Calculated properties

r2SCAN predicts that B bound to the Al vacancy in Ti2AlN (space group #194) (B next to 6 Al and 6 Ti, including the vacancy's formation, B taken from α-rhombohedral B, removed Al referred to the pure element) (remark: not checked against measurements) has a solution energy without ZPE correction of 2.31 eV.
RPBE on rescaled r²SCAN geometries gives B bound to the N vacancy in TiAlN2 (space group #141) (B next to 3 Ti and 3 Al, including the vacancy's formation, B taken from α-rhombohedral B, removed N referred to the pure element) (remark: not checked against measurements) a solution energy without ZPE correction of 3.02 eV.
RPBE on rescaled r²SCAN geometries predicts that F trapped at a vacancy of Nb in Nb2N (space group P-31m) (F next to 3 Nb and 3 N, including the vacancy's formation, F taken from F2 gas, removed Nb referred to the pure element) (remark: not checked against measurements) has a solution energy without ZPE correction of 0.17 eV and a solution energy with zero-point vibrational energy (ZPVE) evaluated at the r2SCAN level of 0.21 eV.
RPBE on r²SCAN geometries gives interstitially incorporated Zn in amorphous W64B20N16 (relaxed from the largest voids, mean over sites) (remark: not checked against measurements; a learned potential made the glass) an E_sol vs. bulk Zn of 1.22 eV.
PBEsol on r²SCAN geometries predicts that Ti on Al's site in Mo3Al (space group Pm-3n) (remark: not checked against measurements) has a dissolution energy of Ti with elemental bulk Ti and Al as reference states of 0.83 eV.
rev-vdW-DF2 on r²SCAN+rVV10 geometries gives one Ne atom in glassy Zr2Al2O7 (at one cell's lowest site, centred 2.26 Å from the nearest atom of the undisturbed glass, closest contact Ne to O 2.45 Å) (remark: not checked against measurements; a learned potential made the glass) an E(host + dissolved gas) − E(host) − E(free gas) of 0.45 eV.
DD-PBE0 on r²SCAN geometries predicts that interstitially incorporated Mn in amorphous Si3N4 (charge +1, Fermi level at mid-gap, mean over cells' lowest sites) (remark: not checked against measurements; a learned potential made the glass; the guest binds to a flaw of the glass in some cells) has an E_sol vs. isolated Mn atom of -2.49 eV.
PBEsol on rescaled r²SCAN geometries predicts that N bound to the W vacancy in tungsten disilicide (WSi2) (space group #139) (N next to 4 Si, including the vacancy's formation, N taken from N2 gas, removed W referred to the pure element) (remark: not checked against measurements; vacancy energies converge slowly with the cell's size in this crystal) has a solution energy without ZPE correction of 3.58 eV and a solution energy with zero-point vibrational energy (ZPVE) evaluated at the r2SCAN level of 3.60 eV.
PBEsol on r²SCAN geometries gives Re on Os's site in OsAl (space group Pm-3m) (remark: not checked against measurements) a dissolution energy of Re with elemental bulk Re and Os as reference states of 0.70 eV.
RPBE on r²SCAN geometries gives an extra P atom in amorphous Ti35Al15N50 (relaxed from the largest voids, mean over sites) (remark: not checked against measurements; a learned potential made the glass) an E_sol vs. bulk P of 0.13 eV.
optB86b-vdW on r²SCAN geometries gives Fe on C's site in TiC (space group Fm-3m) (rich limits set by the pure elements or spontaneous vacancies, ignoring other compounds) (remark: not checked against measurements) a dissolution energy of Fe from bulk Fe (Ti-rich) of 3.71 eV and a dissolution energy of Fe from bulk Fe (C-rich) of 4.57 eV.
r2SCAN predicts that interstitial Ru (Ru_i) in titanium (Ti) (space group #194) (remark: not checked against measurements) has an E_sol(Ru) vs. bulk Ru of 0.74 eV.